First-principles data

Calculations on a surface Si atom (bonded to 3 Si, and to N of the adsorbate; 0.5 Å below the adsorbate-free surface's top heavy atom) beside intact adsorbed EtNH2 on p(2×2) asymmetric-dimer reconstruction of clean Si(100) (0.85 nm⁻² coverage) with r2SCAN+rVV10 yield a shortest Si–Si bond length of 2.36 angstrom, a longest Si–Si bond length of 2.41 angstrom and a Si–N bond length to the adsorbate of 1.93 angstrom.